Calculated properties

[MACE-MPA-0 (machine-learned potential)] La2GaSi (Pmc21): ΔHf = -0.70 eV per atom
[AM05] ScHf2Cu3 (P4/mmm): ΔHf = -0.13 eV per atom
[MACE-MPA-0 (machine-learned potential)] KSc2NbO6 (C2/m): ΔHf = -3.02 eV per atom
[r²SCAN] MgLu2Ag (Fm-3m): ΔHf = -0.14 eV per atom
[PET-OMat-S (machine-learned potential)] Mg2Sc2Ag3Zn (P-4m2): ΔHf = -0.30 eV per atom
[WC] Ba2CaS3 (Immm) (remark: doubtful: it includes the strain energy of another functional's geometry): ΔHf = -2.11 eV per atom
[PET-OMat-S (machine-learned potential)] Sr3N2 (strontium nitride) (C2/m): ΔHf = -0.51 eV per atom [expt.: Sr3N2 (phase not stated): formation enthalpy -91.4 kcal/mol (298 K)]
[RPA@r²SCAN] WPtS3Se (P3m1): ΔHf = -0.44 eV per atom
[TPSS] Ta4Nb3 (P6/mmm) (remark: doubtful: it includes the strain energy of another functional's geometry): ΔHf = 0.16 eV per atom
[HSE] NbZr2TiN4 (Pmm2) (remark: doubtful: it includes the strain energy of another functional's geometry): ΔHf = -1.61 eV per atom
[GGA-PBEsol] SnPtSe4 (P2/m): ΔHf = -0.20 eV per atom
[optPBE-vdW] CrTaAs2 (P-3m1): ΔHf = -0.24 eV per atom
[AM05] Ta2PtAg3 (R-3m) (remark: doubtful: it includes the strain energy of another functional's geometry): ΔHf = 0.40 eV per atom
[SOGGA] WRu2Ni (P4/mmm): ΔHf = -0.04 eV per atom
[PET-OMat-S (machine-learned potential)] VCu4 (C2/m) (remark: not the ground state): ΔHf = 0.13 eV per atom
[HSE] ordered Mg0.5Zn0.5Hf1.25Zr0.75 (Imm2): ΔHf = -0.08 eV per atom
[GGA-PBEsol] LaAu4 (I4/mmm): ΔHf = -0.55 eV per atom
[HSE] B27 titanium monosilicide (remark: doubtful: it includes the strain energy of another functional's geometry): ΔHf = -0.83 eV per atom [expt.: formation enthalpy -39.2 kcal/mol (orthorhombic)]
[BEEF-vdW] Y6WO12 (R-3): ΔHf = -3.43 eV per atom [expt.: formation enthalpy -6694 kJ/mol]
[SCAN] TlCdRhF6 (P312) (remark: doubtful: it includes the strain energy of another functional's geometry): ΔHf = -2.01 eV per atom
[GGA-PBEsol] In2GaBi3 (Cm): ΔHf = 0.04 eV per atom
[LDA] Mg2ZnC3N6 (C2/m) (remark: doubtful: it includes the strain energy of another functional's geometry): ΔHf = -0.59 eV per atom
[r²SCAN+SOC] Pb2CdSnTe4 (P4mm): ΔHf = -0.36 eV per atom
[TM] Ga2SnTe4 (C2/m) (remark: doubtful: it includes the strain energy of another functional's geometry): ΔHf = -0.21 eV per atom
[r²SCAN] Lu2HfO5 (C2/c): ΔHf = -3.80 eV per atom
[GGA-PBEsol] ScAl3GeO8 (Cm): ΔHf = -2.84 eV per atom
[WC] Sn3SSe2 (C2/c) (remark: doubtful: it includes the strain energy of another functional's geometry): ΔHf = -0.51 eV per atom
[MACE-MPA-0+D3(BJ) (machine-learned potential)] CsSnGaCl6 (P312): ΔHf = -1.49 eV per atom
[PET-MAD-S 1.6 (machine-learned potential)] Fr2Na3I2Cl3 (Cm): ΔHf = -1.91 eV per atom
[GGA-PBEsol] CaSn3PbS5 (Imm2): ΔHf = -0.83 eV per atom
[HSE] K2Pt3Te4 (Fmmm): ΔHf = -0.77 eV per atom
[SevenNet-l3i5 (machine-learned potential)] Sr4PbTeSe4 (I4/m): ΔHf = -1.70 eV per atom